Simulation summary

pair of bare W(110) and, as its reference, amorphous SiO2 with 4.1 OH/nm², initial uptake of tetrakis(ethylmethylamido)hafnium after the inhibitor bis(dimethylamino)dimethylsilane (100 Pa; a full layer wherever it stays), precursor at 10 Pa / transition-state theory on rev-vdW-DF2//r2SCAN+rVV10 (no better than guessing on published processes) (remark: this method missed its lab check on sticking probabilities; first steps on ideal surfaces, not a film's selectivity; one patch of a glass that a learned potential made; the slab has a lower form; this approach missed its lab check on selectivity; uptake on SiO2 is rough; uptake on W(110) may be too high) / log10 of the uptake rate on W(110) over that on SiO2 (150 °C): -6.2 / log10 of the uptake rate on W(110) over that on SiO2 (250 °C): -4.9